With PET-OMat-S+D3(BJ) (machine-learned potential), we obtain for AsSbSTe2 [R3m, #160] an E_form of -0.14 eV per atom.

Calculations on TiZrC2 [P4/mmm] with rev-vdW-DF2 yield an E_form of -0.89 eV per atom.

Calculations on Sn3SSeTe [P3m1, #156] with PBEsol yield an E_form of -0.39 eV per atom.

With PBE+D3, we obtain for LiGeSi [R3m] an E_form of -0.07 eV per atom.

Calculations on Nb2CP [P63/mmc, #194] with PBEsol yield an E_form of -0.90 eV per atom.

Calculations on MnCrC2O6 [R-3, #148] with PBE yield an E_form of -1.41 eV per atom.

With SevenNet-0 (machine-learned potential), we obtain for SrAl2TiO6 [R32, #155] an E_form of -2.84 eV per atom.

Calculations on TaTiSi4 [Amm2, #38] with PET-OMat-S (machine-learned potential) yield an E_form of -0.44 eV per atom.